Computed values

Compound & Symmetry & Theory & Calculated bandgap [eV] \\
\hline
Si₂BSb & I4̄2d, No. 122 & r2SCAN & 0.00 \\